r2SCAN+rVV10 gives the etch step (*O)SiF3 + HF(g) + H2O(g) → *OH + H2O(g) + SiF4(g) (HF breaking the last Si-O back bond, with H2O as the proton's relay; once the site has reacted with 2 HF) on amorphous SiO2 surface with 4.1 fluorine atoms per square nanometer (scission of the 1.60 Å bond at the Si with starting bonds Si-F 1.56, 1.57, 1.57 Å and Si-O 1.60 Å, in-plane cell area 1.45 nm²) (remark: not checked against measurements; one patch of a glass that a learned potential made; one site of one small amorphous model; the surface is metastable, as it has a lower form) a ΔE_ads of the co-adsorbed reactant pair (negative if favorable) of -1.21 eV, a ΣE(isolated products) − ΣE(isolated reactants) of 0.00 eV, a final-state energy relative to the separated reactants (products still adsorbed) of -1.04 eV and an E(both gaseous products desorbed) − E(both adsorbed) of 1.05 eV. HSE06-D3(BJ)//r2SCAN+rVV10 with a CCSD(T) cluster correction gives the etch step (*N)2(*NH)GeF + HF(g) + H2O(g) → (*N)2GeF2···*NH2 + H2O(g) (HF adding across the Ge-N back bond (to *NH), with H2O as the proton's relay; Ge in place of the reacting Si atom) on β-Si3N4(0001) (NH2: 6.0 nm⁻², NH: 6.0 nm⁻²) (simulation box with 1.50 nm² in-plane area) (remark: not checked against measurements; a proton is already shared or passed in the adsorbed state) a ΔE_ads of the co-adsorbed reactant pair (negative if favorable) of -1.04 eV.